{"formula": "Ag₃F₈", "sg": "P-1, no. 2", "xc": "DFT-HSE06", "total magnetic moment per atom [μB per atom]": 0.00}
{"formula": "KCaPd₂H₆", "sg": "Fm-3m, no. 225", "xc": "DFT-r2SCAN", "total magnetic moment per atom [μB per atom]": 0.00}
{"formula": "MoB₂O₆", "sg": "I4₁, no. 80", "xc": "DFT-PBE", "total magnetic moment per atom [μB per atom]": 0.00}
{"formula": "KEuMn₂O₆", "sg": "P4/mmm, no. 123", "xc": "DFT-r2SCAN", "remark": "the magnetic order is undecided", "total magnetic moment per atom [μB per atom]": 0.60}
{"formula": "KAg2LaTe4", "sg": "Cc", "xc": "r²SCAN+rVV10", "total magnetic moment per atom [μB per atom]": 0.00}
{"formula": "Pa₅Bi₃", "sg": "P6₃/mcm, no. 193", "xc": "r²SCAN+rVV10", "total magnetic moment per atom [μB per atom]": 0.86}
{"formula": "GdReO4Br2", "sg": "I-4m2", "xc": "DFT-r2SCAN", "total magnetic moment per atom [μB per atom]": 0.00}
{"formula": "Na₃MgSbO₅", "sg": "C2/m, no. 12", "xc": "DFT-r2SCAN", "total magnetic moment per atom [μB per atom]": 0.00}
{"formula": "Be₂(CO₃)Br₂", "sg": "P321, no. 150", "xc": "r²SCAN+rVV10", "total magnetic moment per atom [μB per atom]": 0.00}
{"formula": "EuB₂O₂F₄", "sg": "P1, no. 1", "xc": "DFT-r2SCAN", "remark": "the magnetic order is undecided", "total magnetic moment per atom [μB per atom]": 0.78}
{"formula": "K₄WO₄Te", "sg": "Cm, no. 8", "xc": "r²SCAN+rVV10", "total magnetic moment per atom [μB per atom]": 0.00}
{"formula": "TcAsP₃", "sg": "P-1, no. 2", "xc": "DFT-r2SCAN", "total magnetic moment per atom [μB per atom]": 0.00}
{"formula": "LaAg2In", "sg": "Fm-3m", "xc": "DFT-PBE", "total magnetic moment per atom [μB per atom]": 0.00}
{"formula": "CaLaNiSi2", "sg": "C2/m", "xc": "DFT-r2SCAN", "total magnetic moment per atom [μB per atom]": 0.00}
{"formula": "LiCaFeF₆", "sg": "P4₂/m, no. 84", "xc": "DFT-r2SCAN", "remark": "the magnetic order is undecided", "total magnetic moment per atom [μB per atom]": 0.56}
{"formula": "RuP4", "sg": "C2/c", "xc": "r²SCAN+rVV10", "total magnetic moment per atom [μB per atom]": 0.00}